DFT results

Compound & Symmetry & System & Theory & Remark & Result \\
\hline
aluminum nitride & - & (O_{N} + Ge_{Al}) complex, charge -1, spin 1/2, about C1 symmetry, nucleus: Al with 4 N at 1.87 to 1.90 Å, 5.04 Å from the atom with the most spin & hybrid DFT (HSE06) & this charge is never the stable one & quadrupole coupling eQVzz/h of ²⁷Al 2.67 MHz; field-gradient asymmetry η 0.61; net spin on the atom (in its Voronoi cell) 0.006 electrons; net s spin on the atom (in its PAW sphere) 0.002 electrons; net p spin on the atom (in its PAW sphere) 0.002 electrons; net d spin on the atom (in its PAW sphere) 0.001 electrons \\
alpha-Al2O3 & R-3c & Ga on Al's site next to interstitial Cu, charge +2, spin 1/2, about C1 symmetry, nucleus: Al with 6 O at 1.81 to 2.00 Å and 1 Cu at 2.24 Å, 2.24 Å from the atom with the most spin & DD-PBE0 on HSE06 geometries & - & quadrupole coupling eQVzz/h of ²⁷Al -1.62 MHz; net spin on the atom (in its Voronoi cell) -0.004 electrons \\